Computed values

DFT (PBEsol) run on Ag2Tl3Te6 in I4/mmm, wavelength: 633, thickness: 10 finished: lowest of the three principal plasma energies = 0.59 eV, intermediate-to-maximum principal plasma frequency ratio = 1, spectral reflectance at 633 nm = 49 %, LSPR quality factor −ε′/ε″ (λ = 633 nm) = 0.00, L* colour parameter = 69, a* value = 9
DFT (r2SCAN) run on InBi2NaO6 in P2_1 finished: net magnetization = 0.0 Bohr magnetons per atom
DFT (r2SCAN) run on NaAu2Sb in Fm-3m finished: net magnetization = 0.0 Bohr magnetons per atom
r2SCAN+rVV10 run on KBBr4 in I4_1/a finished: theoretical density = 3.46 g/cm3, cohesive energy of the solid = 3.20 eV/atom
DFT (LDA) run on Ga4CoV6 in P4/mmm finished: volume = 13 Å³/atom
DFT (r2SCAN) run on Pd5MgSi in P4/mmm finished: net magnetization = 0.0 Bohr magnetons per atom
r2SCAN+D4 run on bromine azide in Pmc2_1 finished: ⁷⁹Br NQR frequency = 475.24 MHz
r2SCAN+rVV10 run on AuGaSn in P213 finished: net magnetization = 0.0 Bohr magnetons per atom